compound	symmetry	system	functional	remark	result
Hf₃PtS₂Se₆	P2/m, #10	uniaxial strain ∥ [010]: -0.5%	r²SCAN50	-	calculated band-gap energy 3.1 eV
ordered SnS₀.₅Se₀.₅Te	C2, #5	C2 configuration, 50% heteroatomic pairs	HSE06 hybrid DFT	-	calculated band-gap energy 1.1 eV
Al₄BSb₅	I4̄m2, #119	-	r2SCAN meta-GGA	-	enthalpy of formation 0.0 eV/atom
B₂In₂N₅Sc	Cm, #8	-	r2SCAN meta-GGA	doubtful	hole effective mass (harmonic mean over directions) 1.242 m0